Calculated properties

Compound & System & Functional & Remark & Result \\
\hline
Si(111) surface with each outermost Si atom capped by one H atom & C atom (in C5H3F6O2; bonded to 3 F and C; one of 2 alike) of reacted hexafluoroacetylacetone (enol) (turned into C5H3F6O2 (with H from the slab, on Si)), adsorbate coverage of 0.87 per nm² & r2SCAN on r2SCAN+rVV10 geometries & other products may be lower & ground-state Bader charge of C 1.87 e \\
β-Si3N4(0001) termination carrying 6.0 NH2 + 6.0 NH per nm² & C atom (in C10H24N3W; bonded to 3 H and C; one of 6 alike) of the adsorbed product of the step N-H* + W(NtBu)2(NMe2)2 → N-W(NtBu)2(NMe2)* + HNMe2, adsorbate coverage of 0.67 per nm² & r2SCAN on r2SCAN+rVV10 geometries & the product may have lower forms & ground-state Bader charge of C 0.00 e; final-state partial charge on C from Bader analysis, including the charge of the core hole -1.09 e; gain in QTAIM electron population of the adsorbate due to the core hole (exaggerates the charge transfer) 0.13; CLS_max − CLS_min for C 1s over like atoms (initial state) 0.24 eV \\
clean NiSi(010) surface (indexed in Pnma with b as the shortest axis) & C atom (bonded to H and 2 C, and to Si of the surface) of intact adsorbed Pt(MeCp)Me3, adsorbate coverage of 0.89 per nm² & r2SCAN on r2SCAN+rVV10 geometries & the thin slab distorts; the surface is metastable, as it has a lower form; partly dissociated, with a bond stretched by over 18%; at best metastable, as a reacted form is lower & ground-state Bader charge of C -0.62 e; final-state partial charge on C from Bader analysis, including the charge of the core hole -1.41 e; gain in QTAIM electron population of the adsorbate due to the core hole (exaggerates the charge transfer) 0.60 \\
bare RuAl(110) & C atom (bonded to 3 H and C; one of 4 alike) of intact adsorbed SiH3(NiPr2), coverage 1.00 per nm² & r2SCAN on r2SCAN+rVV10 geometries & at best metastable, as a reacted form is lower; the hole is probably overscreened in this small cell & final-state partial charge on C from Bader analysis, including the charge of the core hole -1.12 e; gain in QTAIM electron population of the adsorbate due to the core hole (exaggerates the charge transfer) 0.37 \\